We ran r2SCAN meta-GGA on Au3Cu5Sb8 (P-3m1) (+2% biaxial strain in the (0001) plane) and found that its volume is 21.4 Å³ per atom.